Fe5Co3 in Cmmm / r2SCAN meta-GGA / volume magnetization μ0M 2.44 T / DOS spin polarization at EF -2 %
Li2YNpF8 in I-4 / r2SCAN meta-GGA / volume magnetization μ0M 0.31 T
NiCoF4 in Cmmm / r2SCAN+U / volume magnetization μ0M 0.17 T
MoCrGaC in P-6m2 / r2SCAN meta-GGA / volume magnetization μ0M 0.49 T / DOS spin polarization at EF 11 %